tetragonal Ac2O2Te (I4/mmm) by an optimally tuned hybrid with spin-orbit coupling → computed band gap 3.2 eV
orthorhombic Pb2Cs2ClF5 (Imm2), start: r²SCAN by GW (G₀W₀@r2SCAN) → computed band gap 5.6 eV
orthorhombic PaLaN2Se (Amm2) by HSE06 → computed band gap 2.7 eV
trigonal nickel zirconium nitride Ni2ZrN2 (P-3m1) by r2SCAN → computed band gap 0.0 eV
hexagonal YHS (P-6m2) by HSE06 → computed band gap 2.5 eV
orthorhombic Rb2SbClF4 (Cmcm) by r2SCAN → computed band gap 4.6 eV
clinobarylite (Be2BaSi2O7) by r2SCAN → computed band gap 6.6 eV
tetragonal lead zirconium titanium oxide Pb2ZrTiO6 (I4mm) by r2SCAN → computed band gap 2.6 eV
CsBa2SnS4Cl (P21/c) by HSE06 → computed band gap 3.8 eV; vs expt.: CsBa2SnS4Cl (α, monoclinic): band gap 2.6 eV
Fr4CdP2 (Pnnm) by HSE06 → computed band gap 0.9 eV
Cd2SnSiP4 (I-4) by HSE06 → computed band gap 2.0 eV
orthorhombic BiI2Cl (Immm) by HSE06 → computed band gap 2.2 eV